First-principles data

TiTaNi₂Si₂ (Amm2)
functional: r2SCAN meta-GGA
lattice constant a: 3.230 Å
lattice constant b: 3.930 Å
lattice constant c: 12.80 Å
density: 8.220 g/cm³
mean distance to the nearest neighbour: 2.486 Å
shortest distance between two atoms: 2.308 Å

Sc₂Rh₅B₂Ge (P4/mbm), Ti atom occupying a Sc lattice site, 1/8 substitution
functional: HSE06 hybrid DFT
substitution energy: 1.05 eV

Au₂SiTe₄(101) (I-42m), slab thickness = 15.6 Å
functional: HSE06 hybrid DFT
density of states within about 0.2 eV of the Fermi level: 0.480 states/eV per atom

SnGe₂Si₉ (R3), N atom occupying a Ge lattice site (site 2 of 2), 1/8 substitution
functional: DFT-LDA
net spin moment of the cell: 0.976 μB
largest spin moment on one atom: 0.365 μB

Sr₃YRhO₆ (R-3c), Ir atom occupying a Rh lattice site, 1/4 substitution
functional: HSE06 hybrid DFT
lattice constant a: 9.765 Å
lattice constant c: 11.32 Å
mean distance from the doped site to its 6 nearest neighbours: 2.086 Å
change in volume per atom: 0.167 %

V₂CS₂ (P-3m1), two-dimensional (2D) nanosheet, 3 ML
functional: HSE06+D3(BJ)
density of states within about 0.2 eV of the Fermi level: 0.249 states/eV per atom

TaW₂MoS₈ (Cm), P atom occupying a S lattice site (site 1 of 8), 1/32 substitution
functional: r²SCAN+D3(BJ)
density of states within about 0.4 eV of the Fermi level: 0.303 states/eV per atom

Ba2CaS3 (Immm), (100) surface, 8.6 Å film
functional: sX-LDA
electron affinity: 1.93 eV

KZnSb (P-6m2), (11-20) surface, 6.7 Å film
functional: DFT-LDA
electron affinity: 3.34 eV

MgVGe (P4/nmm)
functional: DFT (PBEsol)
density of states within about 0.4 eV of the Fermi level: 0.541 states/eV per atom

CsNa2F3 (Immm), (010) surface, 9.1 Å film
functional: SOGGA
calculated band gap: 4.98 eV

NaLiSiH6 (P312), neutral Li-on-Si antisite, 72-atom cell
functional: optB88-vdW
remark: doubtful
net spin moment of the cell: 0.002 μB
largest spin moment on one atom: 0.000 μB

Fe₅Co₆Si (Immm)
functional: r2SCAN meta-GGA
density of states within about 0.4 eV of the Fermi level: 0.390 states/eV per atom
spin polarisation near the Fermi level: -26.89 %
largest spin moment on one atom: 3.149 μB

caesium hexachloroplumbate(IV) (P-3m1)
functional: r2SCAN meta-GGA
energy of formation: -1.58 eV per atom

Pb₂SnSTe₂(11-20) (P3m1), slab thickness = 11.0 Å
functional: HSE06 hybrid DFT
surface energy: 0.26 J/m²

InGa₇Sb₈ (Cm)
functional: r²SCANh
calculated widest gap near the Fermi level: 0.618 eV
calculated gap between filled and empty levels: 0.618 eV

Pd₂Al(001) (I4/mmm), slab thickness = 14.8 Å
functional: r²SCAN+rVV10
remark: doubtful
density of states within about 0.2 eV of the Fermi level: 0.343 states/eV per atom

SnPt₃SSe₇ (P3m1), neutral vacancy on the Pt sublattice (site 3 of 3), periodic cell with 48 atoms
functional: r2SCAN meta-GGA
density of states within about 0.4 eV of the Fermi level: 0.273 states/eV per atom

disodium calcium diphosphate (P-1), neutral vacancy on the P sublattice (site 1 of 2), periodic cell with 48 atoms
functional: r2SCAN meta-GGA
net spin moment of the cell: 5 μB
largest spin moment on one atom: 1.340 μB

GaAl7P3As5 (Pm)
functional: HSE06 hybrid DFT
calculated widest gap near the Fermi level: 2.049 eV
calculated gap between filled and empty levels: 2.049 eV

Ca4PtAu (P4/mmm)
functional: mBEEF
density of states within about 0.2 eV of the Fermi level: 0.419 states/eV per atom

Cu₂PdSiTe₄ (I-42m), neutral vacancy on the Si sublattice, periodic cell with 32 atoms
functional: r2SCAN meta-GGA
mean outward shift of the defect site's first shell of neighbours: -0.097 Å
largest shift of a host atom: 0.127 Å

VGeSb(100) (P4/nmm), slab thickness = 5.4 Å
functional: HSEsol
density of states within about 0.2 eV of the Fermi level: 0.371 states/eV per atom
spin polarisation near the Fermi level: -52.53 %
largest spin moment on one atom: 2.122 μB

SrMg₂I₆ (C2/m)
functional: rev-vdW-DF2
mean electron mass: 0.32 electron masses

α-SnO (P4/nmm), Hf substituting for Sn, 1 in 16
functional: rev-vdW-DF2
density of states within about 0.4 eV of the Fermi level: 0.117 states/eV per atom

HfTa₂Se₆ (C2/m)
functional: r²SCAN+D3(BJ)
lattice constant a: 13.91 Å
lattice constant b: 3.561 Å
lattice constant c: 8.803 Å
density: 8.161 g/cm³
mean distance to the nearest neighbour: 2.601 Å
β of the conventional cell: 108.8 °

WFe₂Ni(100) (I-4m2), slab thickness = 3.6 Å
functional: DFT (PBEsol)
work function: 4.73 eV

CuSn2As3 (Cc)
functional: MACE-MPA-0 (machine-learned potential)
lowest optical phonon at the zone centre (negative if imaginary): 39.12 cm⁻¹

SnGe₆Se₂S₃Te₂ (Imm2)
functional: r2SCAN meta-GGA
density: 5.134 g/cm³
mean distance to the nearest neighbour: 2.621 Å
lattice constant a: 3.909 Å
lattice constant b: 5.751 Å
lattice constant c: 30.61 Å
mean distance from Se to its 6 nearest neighbours: 2.924 Å

CuAg₃Cd₂Ge₂S₂Te₆ (P1)
functional: HSE06 hybrid DFT
mean distance from Ag to its 4 nearest neighbours: 2.719 Å

Cd2Hg2ZnS5 (Cm)
functional: MACE-MPA-0 (machine-learned potential)
shear modulus (Hill average): 16.84 GPa
Young's modulus (Hill average): 45.61 GPa
Poisson's ratio (Hill average): 0.354
longitudinal speed of sound in a polycrystal: 3.649 km/s
transverse speed of sound in a polycrystal: 1.734 km/s
elastic Debye temperature: 197.9 K

TiV₂Mo, (110) thin film, thickness ≈ 9 Å, Hf substituted for the outermost Ti
functional: HISS
density of states within about 0.2 eV of the Fermi level: 0.993 states/eV per atom